Calculated properties

α-alumina (space group R3̄c), defect pair of a Ge atom occupying an Al lattice site and a vacant O site, total magnetic moment 1 μB for q = -2 and 0 μB for q = -3 | HSE06 (remark: the same atoms are lower as another defect; such values missed their lab check) | energy released on relaxing charge state -2 from the equilibrium geometry of charge state -3 to its own: 1.29 eV | Huang–Rhys factor S for relaxation in charge state -2 from the geometry of charge state -3: 27 | effective phonon energy ħΩ in charge state -2, along the -2/-3 configuration coordinate: 38 meV | energy released on relaxing charge state -3 from the equilibrium geometry of charge state -2 to its own: 1.35 eV | Huang–Rhys factor S for relaxation in charge state -3 from the geometry of charge state -2: 29 | effective phonon energy ħΩ in charge state -3, along the -2/-3 configuration coordinate: 38 meV
4H-silicon carbide, defect pair of a vacant Si site and a H interstitial, Si_h site, net magnetic moment 2 μB at q = -1 and 1 μB at q = -2, not the lowest-energy form but a metastable one at q = -2 | HISS (remark: the spin is unsure; such values missed their lab check) | energy released on relaxing charge state -1 from the equilibrium geometry of charge state -2 to its own: 0.40 eV | Huang–Rhys factor S for relaxation in charge state -1 from the geometry of charge state -2: 7.1 | effective phonon energy ħΩ in charge state -1, along the -1/-2 configuration coordinate: 50 meV | energy released on relaxing charge state -2 from the equilibrium geometry of charge state -1 to its own: 0.45 eV | Huang–Rhys factor S for relaxation in charge state -2 from the geometry of charge state -1: 6.6 | effective phonon energy ħΩ in charge state -2, along the -1/-2 configuration coordinate: 62 meV
AlN (aluminum nitride), N self-interstitial, total magnetic moment 0 μB for q = +3 and 1 μB for q = +2 | HISS (remark: such values missed their lab check) | energy released on relaxing charge state +3 from the equilibrium geometry of charge state +2 to its own: 1.37 eV | Huang–Rhys factor S for relaxation in charge state +3 from the geometry of charge state +2: 17 | effective phonon energy ħΩ in charge state +3, along the +3/+2 configuration coordinate: 77 meV | energy released on relaxing charge state +2 from the equilibrium geometry of charge state +3 to its own: 1.89 eV | Huang–Rhys factor S for relaxation in charge state +2 from the geometry of charge state +3: 20 | effective phonon energy ħΩ in charge state +2, along the +3/+2 configuration coordinate: 93 meV
monoclinic hafnium oxide (space group P2₁/c), defect pair of a Si atom occupying a Hf lattice site and a vacant O site, 3-fold Hf-coordinated O site, mean distance 2.08 Å, total magnetic moment 0 μB for q = -2 and 1 μB for q = -3, metastable configuration for q = -2 | DD-r²SCAN (remark: it has rearranged away from the named sites; a lower electronic state was found; one charge is never the lowest (negative U); such values missed their lab check) | energy released on relaxing charge state -2 from the equilibrium geometry of charge state -3 to its own: 1.23 eV | Huang–Rhys factor S for relaxation in charge state -2 from the geometry of charge state -3: 28 | effective phonon energy ħΩ in charge state -2, along the -2/-3 configuration coordinate: 39 meV | effective phonon energy ħΩ in charge state -3, along the -2/-3 configuration coordinate: 33 meV